DFT results

Q: What does DFT (PBE) give for Co2Cu (space group I4/mcm) (at 6 GPa)?
A: The volumetric strain is -3.369 %.

Q: What does DFT (PBE) give for GeSi₃ (space group P2₁/m) (under 4.5 GPa)?
A: The lowest ω_opt(Γ) (< 0 if imaginary) is 57.31 cm-1.